Computed values

[DFT-PBEsol] CdLu2S4 thiospinel: density = 5.967 g/cc, ⟨dNN⟩ = 2.559 Å, a-axis length = 10.96 Å, avg. NN distance at the Cd site (4 neighbors) = 2.520 Å; vs experiment: density = 5.91 g/cm³ (spinel, calculated from lattice parameters), a = 11.045 Å (spinel)
[DFT-PBEsol] L10 NiPt (P4/mmm), (110)-layered antiferromagnetic order: density = 16.55 g/cc, ⟨dNN⟩ = 2.595 Å
[DFT-PBEsol] BeZn2Se3 (Immm): density = 6.105 g/cc, ⟨dNN⟩ = 2.527 Å, a-axis length = 3.607 Å, unit-cell parameter b = 5.171 Å, cell parameter along the c axis = 10.99 Å, avg. NN distance at the Be site (6 neighbors) = 2.507 Å
[DFT-PBE] ScGaO3 (Pnma): density = 5.185 g/cc, ⟨dNN⟩ = 2.006 Å, a-axis length = 5.381 Å, unit-cell parameter b = 7.644 Å, cell parameter along the c axis = 5.066 Å, shortest Ga nearest-neighbor distance = 1.966 Å
[DFT-PBEsol] BaScGeH (P-6m2): density = 4.861 g/cc, ⟨dNN⟩ = 2.501 Å, a-axis length = 4.690 Å, cell parameter along the c axis = 4.590 Å, avg. 1NN shell distance (Sc site) = 2.295 Å
[DFT-PBE] LaGa2 (P6/mmm): density = 6.376 g/cc, ⟨dNN⟩ = 2.784 Å, a-axis length = 4.331 Å, cell parameter along the c axis = 4.462 Å, avg. NN distance at the Ga site (3 neighbors) = 2.501 Å; vs experiment: a = 4.32, c = 4.4 Å (AlB2 type)
[rev-vdW-DF2] B2NSb (P-6m2): density = 4.197 g/cc, ⟨dNN⟩ = 1.933 Å, a-axis length = 3.349 Å, avg. NN distance at the Sb site (3 neighbors) = 1.933 Å
[DFT-PBEsol] L21 Ru2HfSn: density = 12.86 g/cc, ⟨dNN⟩ = 2.756 Å, a-axis length = 6.366 Å, avg. NN distance at the Hf site (8 neighbors) = 2.756 Å
[DFT-PBE] Ga4P3N (P-43m): density = 4.377 g/cc, ⟨dNN⟩ = 2.185 Å, a-axis length = 5.270 Å, avg. 1NN shell distance (Ga site) = 2.083 Å
[DFT-PBE] TiWAl2Co2 (Pm): density = 8.315 g/cc, ⟨dNN⟩ = 2.484 Å, a-axis length = 4.785 Å, unit-cell parameter b = 4.927 Å, cell parameter along the c axis = 6.836 Å, β (conventional cell) = 90.22 deg
[DFT-PBEsol] cubic LaAlO3, +3% uniaxial strain parallel to [110]: density = 6.508 g/cc, ⟨dNN⟩ = 2.044 Å, min. La–1NN distance = 2.659 Å, maximum first-shell bond length around lanthanum = 2.747 Å, mean lateral strain ε_lat = -0.608 %; vs experiment: unstrained LaAlO3 (perovskite, R-3c): density = 6.532 g/cm³ (from unit-cell volume)
[DFT-PBE] magnetite (Fe3O4) (Fd-3m) (remark: not the ground state): density = 4.963 g/cc, ⟨dNN⟩ = 1.978 Å, a-axis length = 8.526 Å, avg. 1NN shell distance (Fe site) = 2.044 Å; vs experiment: density = 5.2 g/cm³ (inverse spinel), a = 8.397 Å (magnetite (spinel))
[DFT-PBEsol] AlBP2 (P-4m2): density = 2.636 g/cc, ⟨dNN⟩ = 2.111 Å, a-axis length = 3.470 Å, cell parameter along the c axis = 5.217 Å, avg. NN distance at the P site (4 neighbors) = 2.178 Å
[rev-vdW-DF2] ordered ZrS0.5Te1.5 (P-3m1): density = 5.885 g/cc, ⟨dNN⟩ = 2.805 Å, a-axis length = 3.821 Å, cell parameter along the c axis = 26.65 Å, avg. NN distance at the Zr site (6 neighbors) = 2.838 Å
[DFT-PBE] HfTaC2 (P2/m): density = 13.47 g/cc, ⟨dNN⟩ = 2.261 Å, a-axis length = 5.582 Å, unit-cell parameter b = 3.221 Å, cell parameter along the c axis = 7.887 Å, β (conventional cell) = 90.11 deg; vs experiment: Ta0.5Hf0.5C (alloy, rock salt, Fm-3m): density = 13.6 g/cm³ (X-ray diffraction)
[DFT-PBEsol] ordered Cd0.5Zn0.5S (R3m): density = 4.580 g/cc, ⟨dNN⟩ = 2.371 Å, a-axis length = 3.941 Å, cell parameter along the c axis = 19.56 Å, shortest Cd nearest-neighbor distance = 2.485 Å